Calculations on non-polar orthorhombic HfO2 (space group Pbcn) co-doped with 6.25 cat.% Ca and 6.25 cat.% W (stress-free, one quasi-random Hf28Ca2W2O64 cell) with r2SCAN+rVV10 yield an effective coordination number of calcium of 5.9, a d_mean(Ca), bond length of 2.266 Å, an effective coordination number of hafnium of 5.7, a d_mean(Hf), bond length of 2.076 Å, an effective coordination number of tungsten of 5.5 and a d_mean(W), bond length of 1.908 Å.